Computed values

the gas-phase reaction e + PH$_{2}$I → PH$_{2}$ + I⁺ + 2e was studied in ωB97M-V//ωB97X-D3(BJ) (remark: not checked against measurements), where its thermochemical threshold energy at 0 K equals 12.42 eV. Within RPBE on rescaled r2SCAN geometries, a freestanding 1.49-nm-thick (001)-oriented thin film of orthorhombic titanium disilicide (TiSi$_{2}$) (Fddd, orthorhombic) (with a the shortest axis and c the longest, 7 atomic layers, 300 K, current along [100]) (remark: not checked against measurements) is found to have a ballistic conductance per width (Fermi level shifted by -0.2 eV) of 10.2 G₀/nm, a ballistic conductance per width (Fermi level shifted by -0.1 eV) of 9.43 G₀/nm, a ballistic conductance per width (Fermi level shifted by +0.1 eV) of 9.99 G₀/nm and a ballistic conductance per width (Fermi level shifted by +0.2 eV) of 12.6 G₀/nm. Within r2SCAN+rVV10 on rev-vdW-DF2 geometries, an ordered monolayer of the carboxylic acid C9H18O2 (R-COOH → RCOO* + ½ H2, R = octyl) on clean Ta(110) single-crystal surface (4.35 molecules per nm², 1 per cell) (remark: not checked against measurements; a carboxylate has bent over, and binds through its carbon too) is found to have a reaction energy per molecule (from the uncoated surface and the gas, negative if favourable) of -4.32 eV. Within ωB97M-V//PBE0-D3(BJ), the gas-phase reaction CoCp(CO)(thf) → CoCp(CO) + THF (thf: tetrahydrofuran) (remark: this method missed its lab check; a ground state's spin is unsure) is found to have a bond dissociation enthalpy at 298 K of 45.7 kJ/mol, a Gibbs energy of reaction at 298 K and 1 bar of 0.0 kJ/mol, a Gibbs energy of reaction at 500 K and 1 bar of -34 kJ/mol and a Gibbs energy of reaction at 700 K and 1 bar of -67 kJ/mol.